trigonal TeSe₂ (P-3m1, No. 164) by rev-vdW-DF2 → V/N 27 Å³/atom
monoclinic Y₁₅CuTi₁₅MoO₅₆ (C2, No. 5) by r2SCAN meta-GGA → total magnetic moment per atom 0.0 μB per atom
tetragonal LiCu₅Nb₂S₈ (I-4m2, No. 119) by r2SCAN meta-GGA → ΔHf -0.8 eV/atom
(0001) rhombohedral Bi₁₂Se₁₉ surface (R-3m, No. 166) by r2SCAN+rVV10 → work function φ 5.8 eV